Simulation summary

[PBEsol] Sr4Al2Ge2BiAs (space group Pm): formation enthalpy = -0.56 eV/atom
[HSE06] Zn5In2Te8 (space group I-4m2): formation enthalpy = -0.55 eV/atom
[MACE-MPA-0 (machine-learned potential)] Cu3CoSe4 (space group P-43m): formation enthalpy = -0.15 eV/atom
[r2SCAN] Sc4RhAu2Ag (space group R-3m): formation enthalpy = -0.77 eV/atom
[r2SCAN+SOC] Sr2AuIn3 (space group Cm) (remark: doubtful: it includes the strain energy of another functional's geometry): formation enthalpy = -0.67 eV/atom
[MS-PBEl] RuFeAl2 (space group Fm-3m) (remark: doubtful: it includes the strain energy of another functional's geometry): formation enthalpy = -0.49 eV/atom
[r2SCAN] Ti6CoNi5 (space group C2/m): formation enthalpy = -0.36 eV/atom
[HSE06] Ta10IrPd (space group P-1): formation enthalpy = -0.27 eV/atom
[BEEF-vdW] La2In (space group Pnma) (remark: doubtful: it includes the strain energy of another functional's geometry): formation enthalpy = -0.37 eV/atom
[MACE-MPA-0 (machine-learned potential)] K4ZnP2 (space group R-3m): formation enthalpy = -0.41 eV/atom
[PBEsol] La2Cu4AsP2 (space group C222_1): formation enthalpy = -0.69 eV/atom
[HSE06] NbNiCuAl (space group F-43m) (remark: doubtful: it includes the strain energy of another functional's geometry): formation enthalpy = -0.29 eV/atom
[r2SCAN] V2Fe3S4 (space group Cm) (remark: doubtful: it includes the strain energy of another functional's geometry): formation enthalpy = -0.54 eV/atom
[AM05] Ag5AuSn2 (space group Amm2) (remark: doubtful: it includes the strain energy of another functional's geometry): formation enthalpy = 0.01 eV/atom
[SevenNet-0 (machine-learned potential)] Ta7NbPb (space group Imm2): formation enthalpy = 0.11 eV/atom
[TM] Hf4TiC2N3 (space group Immm) (remark: doubtful: it includes the strain energy of another functional's geometry): formation enthalpy = -1.57 eV/atom
[BEEF-vdW] RhTaO4 (space group P2/c) (remark: doubtful: it includes the strain energy of another functional's geometry): formation enthalpy = -1.93 eV/atom
[HSE06] Fe3Co2PtNi6 (space group P3m1) (remark: doubtful: the cell isn't fully relaxed): formation enthalpy = -0.12 eV/atom
[HSE06] Na2TiTeO6 (space group R3): formation enthalpy = -2.05 eV/atom
[HSE06] HgZn3Se2Te2 (space group R3m): formation enthalpy = -0.58 eV/atom
[PBEsol] Ca4Bi4O8I3Br (space group Cm): formation enthalpy = -1.98 eV/atom
[WC] Zn3Cd2S4Se (space group P1) (remark: doubtful: it includes the strain energy of another functional's geometry): formation enthalpy = -0.68 eV/atom
[PBEsol] Sr4Mg4Ga3Sn (space group Pm): formation enthalpy = -0.39 eV/atom
[r2SCAN] MoW3ReS9Te (space group Cm) (remark: doubtful: it includes the strain energy of another functional's geometry): formation enthalpy = -0.73 eV/atom
[PET-OMAD-S+D3(BJ) (machine-learned potential)] Cu2CdGeS3Te (space group Cm): formation enthalpy = -0.36 eV/atom
[LDA] RbYIn2I6 (space group R3): formation enthalpy = -1.30 eV/atom
[r2SCAN+SOC] Ba2CaF6 (space group Immm) (remark: doubtful: it includes the strain energy of another functional's geometry): formation enthalpy = -4.16 eV/atom
[optPBE-vdW] MgHg4Te5 (space group R3m) (remark: doubtful: it includes the strain energy of another functional's geometry): formation enthalpy = -0.23 eV/atom
[r2SCAN+D3(BJ)+SOC] BaScCuSe3 (space group P2_1/m) (remark: doubtful: it includes the strain energy of another functional's geometry): formation enthalpy = -1.72 eV/atom
[MACE-MPA-0 (machine-learned potential)] Mg2Ag3PdAl4 (space group P1) (remark: doubtful): formation enthalpy = -0.24 eV/atom
[OFR2] MgCd3Se3Te (space group P3m1) (remark: doubtful: it includes the strain energy of another functional's geometry): formation enthalpy = -0.75 eV/atom
[PET-OMAD-S (machine-learned potential)] CdHg4Se3S2 (space group P1): formation enthalpy = -0.27 eV/atom